[rev-vdW-DF2] bare (10-10)-oriented GaN surface, ordered monolayer of the amine C6H7N (R-NH2 → RNH2*, R = phenyl), molecules packed at 2.43 per nm², 2 to a cell (remark: not checked against measurements; protons moved, so the layer isn't quite the equation's product): reaction energy per molecule (from the uncoated surface and the gas, negative if favourable) = -2.50 eV, reaction energy per area (from the uncoated surface and the gas, negative if favourable) = -6.1 eV/nm²
[rev-vdW-DF2] clean rutile SnO2(110), ordered monolayer of the thiol C10H5F17S (R-SH → RS* + H*, R = 1H,1H,2H,2H-perfluorodecyl, H* on a surface anion), molecules packed at 3.11 per nm², 2 to a cell (remark: not checked against measurements; sensitive to the slab's thickness): reaction energy per molecule (from the uncoated surface and the gas, negative if favourable) = -2.46 eV, reaction energy per area (from the uncoated surface and the gas, negative if favourable) = -7.6 eV/nm²
[rev-vdW-DF2] pristine Pd(111), ordered monolayer of the carboxylic acid C9H18O2 (R-COOH → RCOO* + ½ H2, R = octyl), molecules packed at 5.09 per nm², 1 to a cell (remark: not checked against measurements; r2SCAN+rVV10's magnetism here may be an artefact): reaction energy per molecule (from the uncoated surface and the gas, negative if favourable) = -0.85 eV, reaction energy per area (from the uncoated surface and the gas, negative if favourable) = -4.3 eV/nm², work function of the uncoated surface = 5.57 eV
[optB88-vdW on rev-vdW-DF2 geometries] pristine Pt(111), ordered monolayer of the carboxylic acid C7H6O2 (R-COOH → RCOO* + ½ H2, R = phenyl), molecules packed at 5 per nm², 2 to a cell (remark: not checked against measurements): reaction energy per molecule (from the uncoated surface and the gas, negative if favourable) = -0.84 eV
[rev-vdW-DF2] clean rutile TiO2(110), ordered monolayer of the thiol C12H10S (R-SH → RS* + H*, R = biphenyl-4-yl, H* on a surface anion), molecules packed at 2.61 per nm², 1 to a cell (remark: not checked against measurements; sensitive to the slab's thickness): reaction energy per molecule (from the uncoated surface and the gas, negative if favourable) = -1.44 eV, reaction energy per area (from the uncoated surface and the gas, negative if favourable) = -3.8 eV/nm²
[BEEF-vdW on rev-vdW-DF2 geometries] bare WC(0001), ending in W, ordered monolayer of the phosphonic acid C10H6F17O3P (R-PO(OH)2 → RPO3H* + ½ H2, R = 1H,1H,2H,2H-perfluorodecyl), 3.42 molecules per nm², 1 per cell (remark: not checked against measurements): reaction energy per molecule (from the uncoated surface and the gas, negative if favourable) = -3.05 eV, work function of the uncoated surface = 5.09 eV
[optB88-vdW on rev-vdW-DF2 geometries] pristine Co(0001), ordered monolayer of the phosphonic acid C11H26NO3P (R-PO(OH)2 → RPO3H* + ½ H2, R = 11-aminoundecyl), molecules packed at 3.17 per nm², 1 to a cell (remark: not checked against measurements): reaction energy per molecule (from the uncoated surface and the gas, negative if favourable) = -3.12 eV
[BEEF-vdW on rev-vdW-DF2 geometries] clean θ-TaN(0001) slab terminated in Ta, ordered monolayer of the thiol C8H18S (R-SH → RS* + ½ H2, R = octyl), molecules packed at 5.38 per nm², 2 to a cell (remark: not checked against measurements; the uncoated surface has a lower, rebuilt form): reaction energy per molecule (from the uncoated surface and the gas, negative if favourable) = -2.62 eV
[rev-vdW-DF2] pristine Ir(111), ordered monolayer of the phosphonic acid C8H19O3P (R-PO(OH)2 → RPO3* + H2, R = octyl), molecules packed at 5.24 per nm², 1 to a cell (remark: not checked against measurements; a thicker slab probably binds a little more strongly): reaction energy per molecule (from the uncoated surface and the gas, negative if favourable) = -1.48 eV, reaction energy per area (from the uncoated surface and the gas, negative if favourable) = -7.7 eV/nm²
[r²SCAN+rVV10 on rev-vdW-DF2 geometries] hydroxylated wurtzite ZnO(0001), with 5.6 bridging OH per nm², ordered monolayer of the aminosilane C22H49NSi (O-H* + R-SiMe2(NMe2) → O-SiMe2R* + HNMe2, R = octadecyl), 2.77 molecules per nm², 1 per cell (remark: not checked against measurements; the polar slab has an unscreened field): reaction energy per molecule (from the uncoated surface and the gas, negative if favourable) = -2.28 eV
[rev-vdW-DF2] pristine (001) facet of monoclinic-phase HfO2, ordered monolayer of the carboxylic acid C8H8O2 (R-COOH → RCOO* + H*, R = benzyl, H* on a surface anion), molecules packed at 2.53 per nm², 2 to a cell (remark: not checked against measurements; the surface may rebuild to a lower form; includes a rearrangement of the surface): reaction energy per molecule (from the uncoated surface and the gas, negative if favourable) = -3.06 eV, reaction energy per area (from the uncoated surface and the gas, negative if favourable) = -7.7 eV/nm²
[r²SCAN+rVV10 on rev-vdW-DF2 geometries] pristine Cu(110), ordered monolayer of the thiol C18H38S (R-SH → RS* + ½ H2, R = octadecyl), molecules packed at 4.46 per nm², 2 to a cell (remark: not checked against measurements; without the metal adatoms that real thiolates bind; a thicker slab binds a little more weakly): reaction energy per molecule (from the uncoated surface and the gas, negative if favourable) = -3.22 eV
[optB88-vdW on rev-vdW-DF2 geometries] bare (100)-oriented MgO surface, ordered monolayer of the thiol C10H5F17S (R-SH → RS* + H*, R = 1H,1H,2H,2H-perfluorodecyl, H* on a surface anion), molecules packed at 2.84 per nm², 1 to a cell (remark: not checked against measurements; protons moved, so the layer isn't quite the equation's product): reaction energy per molecule (from the uncoated surface and the gas, negative if favourable) = -1.72 eV
[BEEF-vdW on rev-vdW-DF2 geometries] bare RuO2(110), ordered monolayer of the thiol C8H18S (R-SH → RS* + H*, R = octyl, H* on a surface anion), 2.55 molecules per nm², 1 per cell (remark: not checked against measurements; r2SCAN+rVV10's magnetism here may be an artefact; without spin, though the layer may be magnetic): reaction energy per molecule (from the uncoated surface and the gas, negative if favourable) = -2.20 eV
[BEEF-vdW on rev-vdW-DF2 geometries] bare Ru(0001), ordered monolayer of the carboxylic acid C12H22O2 (R-COOH → RCOO* + ½ H2, R = undec-10-enyl), 3.97 molecules per nm², 1 per cell (remark: not checked against measurements): reaction energy per molecule (from the uncoated surface and the gas, negative if favourable) = -1.73 eV, work function of the uncoated surface = 5.23 eV
[rev-vdW-DF2] pristine Rh(111), ordered monolayer of the carboxylic acid C12H24O3 (R-COOH → RCOO* + ½ H2, R = 11-hydroxyundecyl), molecules packed at 4.6 per nm², 2 to a cell (remark: not checked against measurements): reaction energy per molecule (from the uncoated surface and the gas, negative if favourable) = -1.77 eV, reaction energy per area (from the uncoated surface and the gas, negative if favourable) = -8.1 eV/nm², work function of the uncoated surface = 5.46 eV
[rev-vdW-DF2] bare (110)-oriented NiAl surface, ordered monolayer of the amine C12H27N (R-NH2 → RNH2*, R = dodecyl), molecules packed at 4.33 per nm², 1 to a cell (remark: not checked against measurements): reaction energy per molecule (from the uncoated surface and the gas, negative if favourable) = -1.70 eV, reaction energy per area (from the uncoated surface and the gas, negative if favourable) = -7.4 eV/nm², work function of the uncoated surface = 4.95 eV
[r²SCAN+rVV10 on rev-vdW-DF2 geometries] pristine Al(111), ordered monolayer of the alcohol C10H5F17O (R-OH → RO* + ½ H2, R = 1H,1H,2H,2H-perfluorodecyl), molecules packed at 2.42 per nm², 1 to a cell (remark: not checked against measurements; a thicker slab binds a little more weakly): reaction energy per molecule (from the uncoated surface and the gas, negative if favourable) = -1.94 eV
[r²SCAN+rVV10 on rev-vdW-DF2 geometries] bare (110)-oriented RuAl surface, ordered monolayer of the amine C10H6F17N (R-NH2 → RNH2*, R = 1H,1H,2H,2H-perfluorodecyl), molecules packed at 2.28 per nm², 2 to a cell (remark: not checked against measurements; r2SCAN+rVV10's magnetism here may be an artefact): reaction energy per molecule (from the uncoated surface and the gas, negative if favourable) = -2.12 eV, work function of the uncoated surface = 4.82 eV
[rev-vdW-DF2] clean rutile GeO2(110), ordered monolayer of the alcohol C18H38O (R-OH → RO* + H*, R = octadecyl, H* on a surface anion), molecules packed at 2.8 per nm², 1 to a cell (remark: not checked against measurements; sensitive to the slab's thickness): reaction energy per molecule (from the uncoated surface and the gas, negative if favourable) = -2.93 eV, reaction energy per area (from the uncoated surface and the gas, negative if favourable) = -8.2 eV/nm²
[rev-vdW-DF2] pristine Ni(111), ordered monolayer of the alcohol C10H5F17O (R-OH → RO* + ½ H2, R = 1H,1H,2H,2H-perfluorodecyl), molecules packed at 3.21 per nm², 1 to a cell (remark: not checked against measurements): reaction energy per molecule (from the uncoated surface and the gas, negative if favourable) = -1.21 eV, reaction energy per area (from the uncoated surface and the gas, negative if favourable) = -3.9 eV/nm², work function of the uncoated surface = 5.38 eV